* Al4InN2As3 in R3m, #160: PET-OMat-S (machine-learned potential) G_Hill 26.23 GPa, polycrystalline Young's modulus (Hill) 70.91 GPa, elastic tensor component C11 97.66 GPa, elastic tensor component C12 66.51 GPa, elastic tensor component C13 54.37 GPa, elastic tensor component C33 189.8 GPa
* AlIn4As4Sb in Imm2, #44: r2SCAN G_Hill 29.46 GPa, polycrystalline Young's modulus (Hill) 75.47 GPa, polycrystalline Poisson's ratio ν (Hill average) 0.281, hardness (Vickers, empirical estimate) 4.448 GPa, longitudinal sound speed in the polycrystalline material 4.276 km s⁻¹
* FeCo4Ga3 in P4/mmm: PET-OMat-S (machine-learned potential) G_Hill 69.76 GPa, polycrystalline Young's modulus (Hill) 184.5 GPa, elastic tensor component C11 224.7 GPa, elastic tensor component C12 148.6 GPa, elastic tensor component C13 148.3 GPa, elastic tensor component C33 217.0 GPa
* Zn2HfZrN4 in P2/m: PET-MAD-S 1.6 (machine-learned potential) G_Hill 82.70 GPa, polycrystalline Young's modulus (Hill) 217.7 GPa, polycrystalline Poisson's ratio ν (Hill average) 0.316, longitudinal sound speed in the polycrystalline material 6.009 km s⁻¹, transverse elastic wave velocity in the polycrystal 3.118 km s⁻¹, θD from elastic constants 465.2 K